Calculated properties

MVS predicts that ordered GaTe₀.₁₂₅Se₀.₈₇₅ in P3m1 has a conduction-band effective mass of 0.52 m_0.
r2SCAN predicts that SnTi₂PbSrO₈ in Cm (remark: doubtful) has a conduction-band effective mass of 4.08 m_0.
r2SCAN predicts that SnSrP₂O₈ in P-3 has a conduction-band effective mass of 0.61 m_0.
r2SCAN-L gives Zn₃HgCdTe₅ in R3m a conduction-band effective mass of 0.07 m_0.
vdW-DF3-opt1 gives KRbNa2ZrS3Se in Cm a conduction-band effective mass of 0.60 m_0.
AM05 gives Ga3AlSbAs3 in Pmm2 (remark: doubtful: the gap is so narrow that the bands may be inverted) a conduction-band effective mass of 0.03 m_0.
rev-vdW-DF2 gives YHBrI in R3m a conduction-band effective mass of 0.95 m_0.
PBEsol gives ordered Ga₀.₅Al₀.₅Te in Pnma a conduction-band effective mass of 0.25 m_0.
MGGAC predicts that GaAl₂Ag₃S₆ in P31m (remark: doubtful) has a conduction-band effective mass of 0.47 m_0.
SG4 predicts that MgHg₂CdTe₄ in I-4 has a conduction-band effective mass of 0.04 m_0.
rev-vdW-DF2 gives PbSn₃Hg₄S₄ in P3m1 (remark: doubtful: the gap is so narrow that the bands may be inverted) a conduction-band effective mass of 0.22 m_0.
r2SCAN predicts that Sn₂BaTe₃ in P-3m1 has a conduction-band effective mass of 0.20 m_0.
MS1 gives Ta₂AlLuO₈ in Imm2 a conduction-band effective mass of 0.94 m_0.
r2SCAN gives GaAlCuS₃Br in Cm a conduction-band effective mass of 0.25 m_0.
MS0 gives GaInB₂N₄ in R3m a conduction-band effective mass of 0.33 m_0.
PBEsol gives AlB4N5 in I-4m2 a conduction-band effective mass of 0.50 m_0.
mBJ predicts that zinc silicon nitride in R-3m (+1.6% uniaxial strain along [0001]) has a conduction-band effective mass of 0.48 m_0.
SCAN predicts that ZrAg₃NaSe₄ in P-43m has a conduction-band effective mass of 0.28 m_0.
r2SCAN+SOC gives GaCuBeS₃ in Cm a conduction-band effective mass of 0.27 m_0.
PBEsol gives PbCs₂Se₂O₈ in R-3m (remark: doubtful: two programs disagree under PBEsol) a conduction-band effective mass of 0.64 m_0.
WC predicts that Rb2CdF2Br2 in I4/mmm has a conduction-band effective mass of 0.42 m_0.
PBEsol gives galena (PbS) in Fm-3m (remark: doubtful: the gap is so narrow that the bands may be inverted) a conduction-band effective mass of 0.11 m_0. Experimentally, it has an electron mass of 0.16 m_e (halite, density-of-states).
r2SCAN gives Li₄K₄Te₃Se in Pm a conduction-band effective mass of 0.28 m_0.
HSE12s predicts that LiCrSe2 in R3m has a conduction-band effective mass of 0.57 m_0.
mBEEF gives MgAs₂ in I4₁22 a conduction-band effective mass of 0.19 m_0.
PBEsol gives V₂InLuO₈ in I-4m2 a conduction-band effective mass of 1.83 m_0.
PBEsol gives Cu₂SrO₄ in Pmna a conduction-band effective mass of 1.20 m_0.
r2SCAN gives KGaSiS4 in I-4 (remark: doubtful) a conduction-band effective mass of 1.65 m_0.
r2SCAN gives B₄As₃P in P-43m a conduction-band effective mass of 0.30 m_0.
LDA gives BiCa₃BrCl₂ in P4/mmm a conduction-band effective mass of 0.39 m_0.
r2SCAN predicts that ZnHgCdTe₃ in Pmm2 has a conduction-band effective mass of 0.06 m_0.
HSEsol gives KRb₂CsH₄ in Cmmm a conduction-band effective mass of 0.48 m_0.